DFT results

| Crystal | Case | Theory | Rise of the SiH2 (at 8.37 fs) [Å] | Rise of the SiH2 (at 17.48 fs) [Å] | Rise of the SiH2 (at 28.77 fs) [Å] | Rise of the SiH2 (at 43.73 fs) [Å] | Rise of the SiH2 (at 65.55 fs) [Å] | Rise of the SiH2 (at 94.15 fs) [Å] |
|---|---|---|---|---|---|---|---|---|
| Si(111), with one H on each top Si atom, then modified (added H: 3.5 per nm²) | recoil ejection of SiH2 from the surface, SiH2 with 2 Si-Si bonds to the surface given 6.554 eV of translational energy straight out along the normal, its Si starting 0.94 Å under the highest atom, single run in a 1.15 nm² cell at 0 K | r2SCAN molecular dynamics | 0.53 | 1.04 | 1.56 | 2.04 | 2.52 | 3.03 |